DFT results

Within DFT (PBEsol), tetragonal ZrGeN2 (space group P4/mmm) is found to have a C13 of 111.6 GPa, a C33 of 359.4 GPa, a C44 of 45.99 GPa, a Hill-averaged Poisson ratio of 0.320, a vL (polycrystal) of 6.735 km s⁻¹ and a S-wave velocity of the polycrystalline material of 3.466 km s⁻¹.